## WHfS3Te (P3m1), at 0.5 GPa
LDA results
DOS within ~0.2 eV of EF: 0.433 states/eV per atom

## Cu2WS4, sheet, +1% biaxial strain in its plane
rev-vdW-DF2 results
remark: without LO-TO splitting
highest Γ-point phonon frequency: 441 cm⁻¹

## WMoO4 (No. 8), at p = 3 GPa
LDA results
remark: doubtful
electron effective mass: 0.64 m0

## SnGeSi2O8 (No. 44), (010) biaxial strain, ε = -1%
BLYP results
electron effective mass: 0.34 m0

## cubic spinel CuRh2O4
PW91+U results
remark: doubtful: the average over energy may be far from the value at the Fermi level itself, and can even change the other way
DOS within ~0.4 eV of EF: 0.635 states/eV per atom
spin polarization P close to the Fermi level: -30.05 %

## SnSi4CGe4 (R3m), at 3 GPa
LAK results
mean atomic volume: 21 Å^3/atom

## Ta7CrN8 (P-3m1)
SevenNet-l3i5 (machine-learned potential) results
remark: without LO-TO splitting
highest Γ-point phonon frequency: 618 cm⁻¹

## Ga6P4SbAs (No. 8)
PET-OMAD-S+D3(BJ) (machine-learned potential) results
incompressibility: 75 GPa

## SrGeS3 (No. 160)
rev-vdW-DF2 results
lattice parameter a: 3.915 Å
unit cell dimension c: 25.09 Å
density: 3.835 g/cc
average nearest-neighbor distance: 2.700 Å

## CsRbPtCl6 (No. 216), at p = 6 GPa
HSE06@PBE results
computed bandgap: 2.8 eV

## HfSnO4 (P-4m2)
PBE0@PBE results
computed lowest direct bandgap: 4.371 eV

## InGa2Al3N6 (No. 8), +0.5% uniaxial strain parallel to [001]
PET-OMAD-S (machine-learned potential) results
mean atomic volume: 12 Å^3/atom

## BaSrLaRuO6 (No. 146), (0001) biaxial strain, ε = -4.5%
WC results
net spin moment: 0.3 Bohr magnetons per atom

## KLiTaNbSe6 (No. 146)
PBEsol results
density: 5.550 g/cc
average nearest-neighbor distance: 2.535 Å
lattice parameter a: 6.927 Å
unit cell dimension c: 17.14 Å
avg. 1NN shell distance (Se site): 2.621 Å

## Sc2InGaO6 (No. 187)
PBE results
hole conductivity effective mass (directional harmonic mean): 1.277 m0

## K4Bi3 (Cmcm)
PBE results
density: 4.180 g/cc
average nearest-neighbor distance: 3.416 Å
lattice parameter a: 5.560 Å
b lattice parameter: 12.74 Å
unit cell dimension c: 17.57 Å
avg. 1NN shell distance (Bi site): 3.004 Å

## BiNbTe5 (Pm)
PBEsol results
remark: doubtful
electron effective mass: 1.96 m0

## alpha-germanium telluride (No. 160), at p = 1.5 GPa
LDA results
min. optical phonon freq. at Γ (imag. as negative): 83.85 cm⁻¹

## Tl3Mg (No. 194)
PBE results
mean atomic volume: 29 Å^3/atom

## ScGaAl2N4 (P-42m)
PET-OMat-S (machine-learned potential) results
mean atomic volume: 12 Å^3/atom

## LiGaSe2 (P-6m2)
LAK results
remark: doubtful: it includes the strain energy of another functional's geometry
E_f: -0.4 eV atom⁻¹

## 2H-aluminum phosphide
WC results
elastic constant C33: 172.6 GPa
elastic constant C44: 35.97 GPa

## In2TeS (No. 69), (100) biaxial strain, ε = -1%
PET-MAD-S 1.6 (machine-learned potential) results
mean atomic volume: 30 Å^3/atom

## MgAl2As2 (No. 166)
PBEsol+D3(BJ) results
mean atomic volume: 21 Å^3/atom